Calculated properties

Al (space group Fm-3m, cubic), in shear on (001) along [110], other stresses relaxed; r2SCAN; bond length d of the most stretched Al–Al pair at a shear strain of 0% 2.820 Å; bond length d of the most stretched Al–Al pair at a shear strain of 1.4% 2.835 Å; bond length d of the most stretched Al–Al pair at a shear strain of 3.5% 2.858 Å; bond length d of the most stretched Al–Al pair at a shear strain of 7% 2.900 Å; bond length d of the most stretched Al–Al pair at a shear strain of 10.5% 2.947 Å; bond length d of the most stretched Al–Al pair at a shear strain of 14% 2.998 Å